Simulation summary

We ran r2SCAN on an O atom (bonded to 2 Ga and 1 Zn; 2.87 Å from the defect) at an O vacancy holding one H (charge +1; as H on metal; the missing O was bonded to 3 Ga; nearest metals Ga at 2.0 Å, Ga at 2.4 Å, Ga at 2.5 Å, Ga at 3.1 Å and Zn at 3.5 Å) in gallium zinc oxide (amorphous, 5 Ga per 1 Zn) (remark: such values missed their lab check; a learned potential made the glass) and found that its quadrupole coupling C_Q of ¹⁷O is 5.47 MHz and its field-gradient asymmetry η is 0.13.
We ran r²SCAN on r²SCAN+rVV10 geometries on a surface Ti atom (bonded to H and 7 Si, and to C and Al of the adsorbate; 0.1 Å above the adsorbate-free surface's top heavy atom) beside reacted AlMe2Cl (inserted into a surface bond) on bare C54-TiSi2(001) (coverage 0.64 per nm²) (remark: the thin slab distorts; the surface is metastable, as it has a lower form; other products may be lower) and found that its Bader charge of Ti (ground state) is 1.27 e and its Bader charge of Ti (with the core hole, counting its charge) is 0.87 e.
When Hf5Si3 (hafnium silicide) in No. 193 (r2SCAN structure) is calculated with LAK + Boltzmann transport with a constant relaxation time (remark: the same calculation in r2SCAN missed its lab check on Hall coefficients for a constant mean free path; the mean Hall coefficient's sign depends on the scattering that is assumed), the ordinary weak-field Hall coefficient at 295 K (negative if electron-like) (field along a) is -0.886 ×10⁻¹⁰ m³/C, the ordinary weak-field Hall coefficient at 295 K (negative if electron-like) (field along c) is 6.21 ×10⁻¹⁰ m³/C and the ordinary weak-field Hall coefficient at 295 K (negative if electron-like) (averaged over directions) is 1.48 ×10⁻¹⁰ m³/C.
When the gas-phase dissociative ionization e⁻ + GaMe(NMe2)2 → GaMe(NMe2)⁺ + NMe2 + 2 e⁻ is calculated with PBE0-D3(BJ)//ωB97X-D3(BJ) (remark: not checked against measurements), the thermochemical threshold energy at 0 K is 9.14 eV.
We ran HSE06 ΔSCF on r²SCAN+rVV10 geometries on an O atom (in a molecule with no bond to the surface; bonded to C and Hf) of intact adsorbed Hf(MeCp)2Me(OMe) on amorphous SiO2 with 4.1 Si-CH3 per nm² (coverage 0.69 per nm²) (remark: not checked against measurements; one small patch, and a learned potential made the glass) and found that its core-level O 1s binding-energy shift (relative to O bonded to C and Hf in gaseous Hf(MeCp)2Me(OMe)) is -0.77 eV.
We ran r²SCAN+rVV10 with PBEsol's Born charges and ε∞ on Ruddlesden-Popper-type Sr4Zr3O10 (stress-free, space group P21/c, the ideal Ruddlesden-Popper cell's axes a ≤ b, single domain at 0 K and fixed strain) (remark: not checked against measurements; the Ruddlesden-Popper cell can't hold tilts that may lower it) and found that its permittivity between fields of ±1 MV/cm (along b) is 32.5, its polarization induced by 1 MV/cm (along b) is 2.79 μC/cm² and its energy density stored at 1 MV/cm (along b) is 1.39 J/cm³.
When the gas-phase reaction YCl3(PH3) → YCl3 + PH3 is calculated with PBE0-D3(BJ) (remark: not checked against measurements), the bond dissociation enthalpy at 298 K is 84.6 kJ/mol and the reaction entropy at 298 K and 1 bar is 129 J/(mol K).
When the reaction Si-CH3 + NH3 → Si-NH2 + CH4 of one molecule with one Si-CH3 bond in a-SiCN:H with 39 at.% H (modeled as Si36N22C28H54) (at one 1.85 Å bond picked for a low product, with the attacked Si bonded to 2 N and 2 C, and the leaving C to 3 H and 1 Si at angles of 108°, 110° and 114° to the bond) is calculated with PBE0-D3(BJ) on r²SCAN+rVV10 geometries (remark: the same calculation in r2SCAN+rVV10 missed its lab check on reaction energies; the glass is a bond-switching model), the reaction energy (from the free gas and the empty glass, with the by-product removed to the gas, negative if favourable) is -0.94 eV.
When an additional H atom in a-TiN (mean over cells) is calculated with r²SCAN on a learned potential's geometries (remark: a learned potential made the glass), the mean hop length along the easiest endless path is 1.7 Å.
We ran LDA on r²SCAN+rVV10 geometries on a (100)-oriented freestanding β-Ga2O3 (C2/m) film 6 cation layers thick (indexed on a 12.2 × 3.0 × 5.8 Å cell, 2×1 cell, with 2 NH3 taken up on each face per 35 Å² cell) (remark: not checked against measurements; some molecules are loosely bound and turn easily; sensitive to the arrangement of H) and found that its magnitude of the difference between its faces' vacuum levels is 0.00 eV.
When interstitial fluorine in amorphous indium gallium zinc oxide (In:Ga:Zn = 1:1:2) (at a site where it rests at charge -1 as a fluoride ion, with F bonded to Ga at 1.90 Å, In at 2.22 Å, Fermi level at the conduction band minimum, against ½F2) is calculated with DD-PBE0 (remark: a learned potential made the glass; not checked against measurements; one site in one model; includes a lasting rearrangement of the glass), the formation energy (charge -1) is -3.44 eV.
When the aqueous conversion of [Ta(C6H4O2)2(OH)(H2O)2] (pentagonal bipyramidal, singlet, ligand bound by 4 phenolic O) to [Ta(C6H4O2)(C6H5O2)(OH)2(H2O)2] (pentagonal bipyramidal, singlet, ligand bound by 3 phenolic O, protonated at phenolic O) (balanced by liquid water; ligand, in any protonation state: catecholate) is calculated with ωB97M-V/SMD//B3LYP-D4 with 12 explicit outer waters and a learned potential's vibrations (remark: not checked against measurements; unsure by about 10 kJ/mol), the standard Gibbs energy change at 25 °C is 30.0 kJ/mol.
We ran RPBE//rev-vdW-DF2 on CoF adsorbed on Co(0001) (remark: the same calculation in rev-vdW-DF2 missed its lab check) and found that its formation energy (against Co(s), HF(g) and H2(g)) is 0.18 eV.
We ran r2SCAN on an In atom (bonded to 6 O; 3.63 Å from the defect) at an O vacancy holding one H (charge -1; as H on metal; the missing O was bonded to 1 In, 1 Ga and 2 Zn; nearest metals Ga at 1.7 Å, Zn at 1.9 Å, In at 2.4 Å, Zn at 2.5 Å and Ga at 3.5 Å) in amorphous InGaZnO4 quenched at 3 K/ps (remark: such values missed their lab check, which had only other elements; a learned potential made the glass; it may ionize in a larger cell; metals trap two of the electrons, and in HSE06 such forms are almost never as stable as charge +1) and found that its quadrupole coupling C_Q of ¹¹⁵In is -162 MHz and its field-gradient asymmetry η is 0.80.
When the reaction Zn(N(CH3)2)* → Zn* + N(CH3)2* on Mo(110) is calculated with r²SCAN+rVV10//rev-vdW-DF2 (remark: the same calculation in rev-vdW-DF2 missed its lab check; the saddle has no imaginary mode on a rigid slab; the barrier may be too low, as DFT didn't follow the whole path), the activation barrier from the adsorbed reactant is 0.12 eV.
We ran DD-r²SCAN on an indium vacancy (VIn) in CuAu-I ordered In0.5Ga0.5As in No. 115 (net spin 1 μB at charge 0 and 2 μB at charge -1) (remark: from an extrapolated curve; such barriers missed their lab check, and real ones can be far lower) and found that its classical capture barrier from the configuration-coordinate curves (hole capture at charge -1) is 0.04 eV and its Marcus capture barrier (hole capture at charge -1) is 0.04 eV.
We ran rev-vdW-DF2 on Ni(CO)4* on the Ni-terminated δ-Ni2Si(100) surface (axes b < a < c) (remark: some starts fell apart, so it may be short-lived) and found that its shortest bond from adsorbate Ni to surface Ni is 2.50 Å, its shortest bond from adsorbate C to surface Ni is 1.83 Å, its longest Ni-C bond length within the adsorbate is 2.05 Å and its longest C-O bond length within the adsorbate is 1.17 Å.
When an O vacancy with added 2 F near the interface of amorphous HfO2 on amorphous InGa3Zn2O8 (2.0 Å into the amorphous HfO2 from interface 1) is calculated with HSE06 (remark: one site in one model; shallow levels aren't counted; includes a wider rearrangement of the stack), the stable charge with the Fermi level at the VBM of amorphous InGa3Zn2O8 is 2 e and the stable charge with the Fermi level at the CBM of amorphous InGa3Zn2O8 is 0.00 e.
We ran r²SCAN+rVV10 on the reaction Hf-N-H* + WF6 → Hf-N-WF5* + HF (next cycle's ligand exchange; following N-H* + HfCl4 → N-HfCl3* + HCl and then N-HfCl3* + NH3 → N-HfCl2(NH2)* + HCl and then N-HfCl2(NH2)* + NH3 → N-HfCl(NH2)2* + HCl and then N-HfCl(NH2)2* + NH3 → N-Hf(NH2)3* + HCl; the grafted Hf is bonded to one N and two NH2 of the surface) on β-Si3N4(0001) surface with 6.0 NH2/nm² and 6.0 NH/nm² (1.50 nm² cell) (remark: other bonds change too) and found that its zero-point correction to the activation barrier (from an intermediate) is -0.08 eV, its zero-point correction to the transition-state energy (relative to the separated reactants) is 0.02 eV and its zero-point correction to the reaction energy (from the separated reactants to the separated products) is -0.03 eV.
When an O atom (bonded to 3 In; 3.75 Å from the defect) at an O vacancy (charge +2; the missing O was bonded to 2 In and 2 Zn; nearest metals In at 2.0 Å, Zn at 2.4 Å, In at 2.7 Å, Zn at 2.8 Å and In at 3.4 Å) in amorphous 4:1:1 indium-gallium-zinc oxide is calculated with r2SCAN (remark: such values missed their lab check; a learned potential made the glass; includes a lasting rearrangement of the glass; the sign means little, as η is near 1), the quadrupole coupling C_Q of ¹⁷O is 3.49 MHz and the field-gradient asymmetry η is 0.90.
When a Cl atom (in Cl3Hf; bonded to Hf; one of 3 alike) of the adsorbed product of the step O-H* + HfCl4 → O-HfCl3* + HCl on AlN(10-10), with one OH on each top Al and one H on each top N (coverage 1.08 per nm²) is calculated with r²SCAN ΔSCF on r²SCAN+rVV10 geometries (remark: not checked against measurements; the surface is metastable, as it has a lower form; the product may have lower forms), the core-level Cl 2p3/2 binding-energy shift (relative to Cl bonded to Hf in gaseous HfCl4) is -2.64 eV, the initial-state part of the Cl 2p3/2 shift (relative to Cl bonded to Hf in gaseous HfCl4) is -1.71 eV and the final-state (screening) part of the Cl 2p3/2 shift (relative to Cl bonded to Hf in gaseous HfCl4) is -0.93 eV.
When an O atom (bonded to 2 In and 1 Ga; 3.79 Å from the defect) at interstitial H (charge +1; as a hydroxyl; nearest metals In at 2.5 Å, In at 2.8 Å, In at 2.9 Å, In at 3.1 Å and In at 3.1 Å) in amorphous In-Ga-Zn oxide (In:Ga:Zn = 3:1:1) is calculated with r2SCAN (remark: such values missed their lab check; a learned potential made the glass), the quadrupole coupling C_Q of ¹⁷O is 4.64 MHz and the field-gradient asymmetry η is 0.59.
We ran r²SCAN+rVV10 on the reaction Hf(NMe2)4 → C8H23HfN4* + H* (by C-H scission; Hf(NMe2)4 = tetrakis(dimethylamido)hafnium) at a full inhibitor layer of (dimethylamino)trimethylsilane (bound by SiMe3(NMe2) → SiC5H14N* + ½ H2; 1.9 per nm²) on bare Ru(0001) slab (1.57 nm² cell) (remark: the inhibitors move aside, over an unknown barrier) and found that its reacting C-H distance at the transition state is 1.72 Å, its reacting H-Ru distance at the transition state is 1.70 Å and its reacting C-Ru distance at the transition state is 2.57 Å.
We ran PBE0-D3(BJ)/SMD//B3LYP-D4 on the H3PO4-facilitated reaction of water with Si(SiH3)(OH)2-SiH3 (a silicon cluster model) that breaks the Si–Si bond in aqueous solution (3 further explicit waters, etchant at 1 mol/L, an alternative to the lowest path found, associative path) (remark: this method missed its lab check) and found that its Gibbs energy barrier at 25 °C (largest rise from the reactants or any minimum reached first) is 90.0 kJ/mol.
When the Ru-O pair (Ru on Al's site and interstitial O) in aluminum in No. 225 (108-site supercell, 3.37 Å apart, sharing 2 host neighbours, O beside 4 Al) is calculated with r2SCAN (remark: not checked against measurements; may not be converged with the k-mesh), the binding energy (positive if they attract) is 0.066 eV.
We ran r²SCAN+rVV10//rev-vdW-DF2 on adsorbed Ta(CH3)Cl4 on Al-terminated Al3Ta(110) (remark: the same calculation in rev-vdW-DF2 missed its lab check) and found that its formation energy (against Ta(s), CH4(g), HCl(g) and H2(g)) is -4.83 eV.
When amorphous WN with an W vacancy (mean over sites) is calculated with PBEsol on r²SCAN geometries (remark: not checked against measurements; a learned potential made the glass; sites were chosen for an easy hop of the host's atom), the barrier for a neighbouring W atom to hop in is 1.20 eV.
When the gas-phase reaction HfCl4 + Si(NH2)3 → HfCl3 + SiCl(NH2)3 (second reactant: a molecular model of a K centre, which is a threefold Si with an unpaired electron; surface modeled: silicon nitride) is calculated with transition-state theory with Eckart tunneling on ωB97M-V//ωB97X-D3(BJ) (remark: not checked against measurements; in ωB97M-V at 300 °C it's limited by collisions, so only an upper bound; the pair has a much lower bound form, so the molecule may stay on the site instead; another of the model's groups binds in the highest saddle, which may lie too low; overstated, as the saddle lies below the reactants; the pair may be trapped as a complex; strong spin-orbit coupling is left out), the log10 of the reaction probability per collision (100 °C, high-pressure limit) is 0.0, the log10 of the reaction probability per collision (200 °C, high-pressure limit) is 0.0, the log10 of the reaction probability per collision (300 °C, high-pressure limit) is -0.3 and the log10 of the reaction probability per collision (400 °C, high-pressure limit) is -0.9.
When a Pca2_1 HfO2 (100) slab in vacuum (8 cation layers) (polar axis c, with 2 H2O taken up on each face per 25 Å² cell) is calculated with r²SCAN+rVV10 (remark: this method missed its lab check), the surface energy (mean of both faces, relative to the crystal and free H2O at 0 K) is -0.1 J/m2 and the energy change from the bare film (per H2O taken up, negative if favorable) is -1.611 eV.
When the reaction Zn* + 2 H(Me2amd)(g) → Zn vacancy holding 2 H + Zn(Me2amd)2(g) (Me2amd = N,N'-dimethylacetamidinate) at a top Zn atom (originally bonded to 3 O) on bare (10-10) surface of wurtzite ZnO (1.34 nm² cell) is calculated with RPBE//r²SCAN+rVV10 (remark: r2SCAN+rVV10 missed its lab check on which materials etch), the overall reaction energy per atom removed is -0.06 eV.
When the gas-phase dissociative ionization e⁻ + MoCl(PMe3)2 → Mo(PMe3)2⁺ + Cl + 2 e⁻ is calculated with B2GP-PLYP-D3(BJ)//ωB97X-D3(BJ) (remark: not checked against measurements), the thermochemical threshold energy at 0 K is 8.99 eV.
When W migration by the interstitial mechanism in diamond-cubic Ge in Fd-3m (path: the lowest for long-range travel, charge 0) is calculated with r2SCAN (remark: a change of spin could lower the barrier; a rival form or path lies close; this method missed its lab check), the lowest principal value of the saddle's elastic dipole less the ground state's orientation average (positive if it expands the crystal) is 5.8 eV, the middle principal value of the saddle's elastic dipole less the ground state's orientation average (positive if it expands the crystal) is 6.4 eV and the highest principal value of the saddle's elastic dipole less the ground state's orientation average (positive if it expands the crystal) is 13.3 eV.